Computed values

Within r²SCAN, ZrRuAs (space group Pnma) is found to have a plasma energy of 2.84 eV, a √⟨v_F²⟩ of 2.84 ×10⁵ m/s, a ρλ of 18.4 ×10⁻¹⁶ Ω m², a minimum plasma energy ħω_p of 2.46 eV, a plasma frequency along the direction where it is highest of 3.31 eV and a resistivity–mean free path product along the best axis of 14.6 ×10⁻¹⁶ Ω m².
Within r²SCAN, La3Pd4Ge4 (space group Immm) is found to have a plasma energy of 3.38 eV, a √⟨v_F²⟩ of 3.73 ×10⁵ m/s, a ρλ of 18.0 ×10⁻¹⁶ Ω m², a minimum plasma energy ħω_p of 2.56 eV, a plasma frequency along the direction where it is highest of 3.99 eV and a resistivity–mean free path product along the best axis of 12.6 ×10⁻¹⁶ Ω m².
La2Al3Si2 (space group C2/m) was studied in r²SCAN, where its plasma energy equals 3.97 eV, its √⟨v_F²⟩ equals 5.70 ×10⁵ m/s, its ρλ equals 19.1 ×10⁻¹⁶ Ω m², its minimum plasma energy ħω_p equals 3.38 eV, its plasma frequency along the direction where it is highest equals 4.29 eV and its resistivity–mean free path product along the best axis equals 16.7 ×10⁻¹⁶ Ω m².
Within r²SCAN, Sc5Ni2Sb (space group I4/mcm) is found to have a plasma energy of 1.81 eV, a √⟨v_F²⟩ of 1.85 ×10⁵ m/s, a ρλ of 30.1 ×10⁻¹⁶ Ω m², a minimum plasma energy ħω_p of 1.63 eV, a plasma frequency along the direction where it is highest of 2.13 eV and a resistivity–mean free path product along the best axis of 23.9 ×10⁻¹⁶ Ω m².